DFT results

We ran r2SCAN+rVV10 on C12H8Br2N4Ni in Pnnm and found that its energy separation between the spin-up and spin-down valence band maxima is 0.46 eV and its spin splitting between the conduction band edges is 0.02 eV.